Simulation summary

## CdHgZnTe3 (space group P3m1, No. 156), (11-20) slab, 6.7 Å film
LDA results
remark: doubtful: it includes the strain energy of another functional's geometry
surface energy: 0.32 J/m2

## Au2ZnAl2 (space group Pmmn, No. 59), (010) slab, 6.5 Å film
r²SCAN+D3(BJ) results
surface energy: 1.38 J/m2

## YTaIr2Sb2 (space group Pmn2_1, No. 31), (110) slab, 12.0 Å film
LDA results
remark: doubtful: it includes the strain energy of another functional's geometry
surface energy: 2.18 J/m2

## Co4NiCu (space group P3m1, No. 156), (11-20) slab, 3.7 Å film
SOGGA results
remark: doubtful: it includes the strain energy of another functional's geometry
surface energy: 2.89 J/m2

## InGa2B2Sb5 (space group R3m, No. 160), (11-20) slab, 6.1 Å film
optPBE-vdW results
remark: doubtful: it includes the strain energy of another functional's geometry
surface energy: 0.36 J/m2

## Ti6C2N (space group P42/mnm), (100) surface, 9.9 Å film
PET-OMAD-S (machine-learned potential) results
surface energy: 2.72 J/m2

## SrLaPt2P2 (space group P-3m1, No. 164), (11-20) slab, 6.2 Å film
HISS results
remark: doubtful: it includes the strain energy of another functional's geometry
surface energy: 1.27 J/m2

## ZrMnP (space group Pnma, No. 62), (010) slab, 5.4 Å film
PBEsol results
surface energy: 2.51 J/m2

## CaPdAgSi2 (space group I-4m2, No. 119), (100) slab, 10.5 Å film
HSEsol results
remark: doubtful: it includes the strain energy of another functional's geometry
surface energy: 1.24 J/m2

## LaRhPdGa2 (space group P4/nmm, No. 129), (100) slab, 4.3 Å film
HSE06 results
remark: doubtful: it includes the strain energy of another functional's geometry
surface energy: 1.12 J/m2

## CsRbPdSe2 (space group Imm2, No. 44), (100) slab, 11.5 Å film
r2SCAN results
surface energy: 0.64 J/m2

## ScHfCoZn (space group P4mm, No. 99), (110) slab, 9.0 Å film
PBEsol results
surface energy: 1.65 J/m2

## YCuSTe (space group P2_1/c, No. 14), (010) slab, 11.0 Å film
HISS+SOC results
remark: doubtful: it includes the strain energy of another functional's geometry
surface energy: 0.83 J/m2

## NiAuIn2 (space group P-3m1, No. 164), (10-10) slab, 3.6 Å film
PET-OMat-S (machine-learned potential) results
surface energy: 0.68 J/m2

## Hf4ZnInC2 (space group P-6m2), (11-20) surface, 8.2 Å film
HSE03 results
remark: doubtful: it includes the strain energy of another functional's geometry
surface energy: 2.20 J/m2

## Nb4WSi3 (space group I4/mcm), (101) surface, 11.2 Å film
HSE06 results
remark: doubtful: it includes the strain energy of another functional's geometry
surface energy: 2.46 J/m2

## CsAc2F7 (space group Cmmm), (100) surface, 15.5 Å film
r2SCAN results
surface energy: 0.39 J/m2

## V5Ru6Si (space group Cmmm, No. 65), (010) slab, 6.3 Å film
HSE06 results
remark: doubtful: it includes the strain energy of another functional's geometry
surface energy: 2.72 J/m2

## W4AlSe8 (space group F-43m, No. 216), (001) slab, 10.1 Å film
r2SCAN results
surface energy: 0.35 J/m2

## LaAu3As2 (space group P-1, No. 2), (010) slab, 14.1 Å film
PET-OMAD-S (machine-learned potential) results
remark: doubtful
surface energy: 0.38 J/m2

## Ti3SiC (space group Pnma, No. 62), (001) slab, 17.6 Å film
PET-OMAD-S (machine-learned potential) results
surface energy: 2.30 J/m2

## Hf2Rh6C (space group Fm-3m, No. 225), (111) slab, 18.3 Å film
r²SCAN+rVV10+SOC results
remark: doubtful: it includes the strain energy of another functional's geometry
surface energy: 2.81 J/m2

## SrAsH (space group P2_1/m, No. 11), (110) slab, 12.6 Å film
r²SCAN+D3(BJ)+SOC results
remark: doubtful: it includes the strain energy of another functional's geometry
surface energy: 0.48 J/m2

## Zr6PdTe2 (space group P-62m), (10-10) surface, 13.3 Å film
r²SCAN+SOC results
remark: doubtful: it includes the strain energy of another functional's geometry
surface energy: 1.34 J/m2